According to WC, Mn2LaSiGeC (P4mm) (remark: doubtful: it includes the strain energy of another functional's geometry) has a formation energy per atom of -0.36 eV/atom.
At the AM05 level, BiSrK (P4/nmm) shows an electron effective mass of 0.15 m0.
According to DFT (PBEsol), FeSbO4 (I4_1md) has a net magnetization of 0.48 Bohr magnetons per atom.
According to HSE06+D3, Ti2Br3ClI2 (Pm) has an average volume per atom of 31.9 A^3/atom.